DFT results

Within HSE06, Al on Zr's site next to Ta on Hf's site in HfZrO4 (space group Pc) (an ordered alloy) (remark: the host may rearrange around Al_Zr–Ta_Hf(+2)) is found to have a total magnetization for charge state q = +2 of 2 μB.